DFT results

Task: estimate the r2SCAN result for CdP$_{4}$ (P2$_{1}$/c).
Answer: elastic constant (C11) 96.1 GPa, elastic constant (C12) 46.6 GPa, elastic constant (C13) 40.8 GPa, elastic constant (C22) 104 GPa, elastic constant (C23) 39.6 GPa and elastic constant (C33) 126 GPa

Q: What does r2SCAN+U give for CeY$_{2}$PuO$_{8}$ (Pmmm)?
A: The magnetic moment is 0.0 μB/atom.

Q: What does r2SCAN give for CaRh6Sn3Si (P-6m2)?
A: The states at the Fermi level per eV per atom of its element (Ca 3d) is 0.20, the states at the Fermi level per eV per atom of its element (Rh 4d) is 0.73, the states at the Fermi level per eV per atom of its element (Sn 5s) is 0.033, the states at the Fermi level per eV per atom of its element (Sn 5p) is 0.19 and the states at the Fermi level per eV per atom of its element (Si 3p) is 0.12.

Q: What does r2SCAN give for Ga$_{6}$Cr$_{4}$Se$_{15}$ (Cm)?
A: The energy above hull is 66 meV/atom, the cohesive energy is 3.47 eV/atom and the density is 5.09 g/cm³.